DFT results

[DFT (PBEsol)] MoPt [P-3m1, trigonal]: density of states within about 0.2 eV of the Fermi energy = 1.075 states/eV per atom
[DFT (PBEsol)] titanium monoselenide [P63/mmc, hexagonal], -1.2% (0001) biaxial strain: density of states within about 0.2 eV of the Fermi energy = 0.506 states/eV per atom, strain-induced change in total energy = 2.640 meV/atom, average in-plane stress (σxx + σyy)/2 (tensile > 0) = -2.407 GPa
[DFT (PBE)] ZrMoN2 [P-6m2, hexagonal], -1% (10-10) biaxial strain: density of states within about 0.2 eV of the Fermi energy = 0.466 states/eV per atom
[revPBE] Li3TaAs2Cl2 [Fmm2], at 3 GPa (remark: doubtful): density of states within about 0.2 eV of the Fermi energy = 0.321 states/eV per atom
[LAK] bcc iron: density of states within about 0.2 eV of the Fermi energy = 0.737 states/eV per atom, average Fermi velocity = 4.911 10⁵ m/s, degree of spin polarisation around EF = -69.08 %, largest local spin magnetic moment μ_spin = 2.902 μ_B [measured: ordered moment = 2.2 μB (bcc, for Fe, 0 K, neutron diffraction)]
[DFT (r2SCAN)] Mn3RuGe4 [R3, rhombohedral], at a pressure of 4 GPa: density of states within about 0.2 eV of the Fermi energy = 0.380 states/eV per atom, degree of spin polarisation around EF = -16.23 %, largest local spin magnetic moment μ_spin = 2.926 μ_B
[SCAN] TaNiAl2 [I-4m2], -1.5% uniaxial strain along [001]: density of states within about 0.2 eV of the Fermi energy = 0.750 states/eV per atom, average Fermi velocity = 3.351 10⁵ m/s
[DFT (LDA)] 1T-chromium disulfide: density of states within about 0.2 eV of the Fermi energy = 0.758 states/eV per atom, average Fermi velocity = 2.351 10⁵ m/s, degree of spin polarisation around EF = 86.83 %, largest local spin magnetic moment μ_spin = 2.263 μ_B
[DFT (PBE)] 1T-platinum diselenide [P-3m1, trigonal], +1.5% (0001) biaxial strain: density of states within about 0.2 eV of the Fermi energy = 0.233 states/eV per atom, average Fermi velocity = 4.845 10⁵ m/s
[DFT (PBEsol)] ordered Zr0.5Ti0.5 [Pm-3m, cubic], at a pressure of 15 GPa: density of states within about 0.2 eV of the Fermi energy = 1.677 states/eV per atom, average Fermi velocity = 3.733 10⁵ m/s
[DFT (PBE)] Fe6PtAu [P4/mmm, tetragonal]: density of states within about 0.2 eV of the Fermi energy = 0.964 states/eV per atom, degree of spin polarisation around EF = -67.90 %, largest local spin magnetic moment μ_spin = 2.708 μ_B
[DFT (LDA)] indium arsenide [P4/nmm, tetragonal] (remark: doubtful): density of states within about 0.2 eV of the Fermi energy = 0.213 states/eV per atom
[DFT (PBEsol)] Ti2Zn3Sb4 [P-43m, cubic], at a pressure of 1 GPa: density of states within about 0.2 eV of the Fermi energy = 0.519 states/eV per atom, degree of spin polarisation around EF = 63.25 %, largest local spin magnetic moment μ_spin = 0.956 μ_B
[rev-vdW-DF2] HfZrSiGe [Pm]: density of states within about 0.2 eV of the Fermi energy = 0.314 states/eV per atom
[DFT (LDA)] NbNiGe2Si2 [F222, orthorhombic]: density of states within about 0.2 eV of the Fermi energy = 0.666 states/eV per atom
[AM05] ordered Zr0.2Ti0.4Hf0.4N [R3m, rhombohedral]: density of states within about 0.2 eV of the Fermi energy = 0.347 states/eV per atom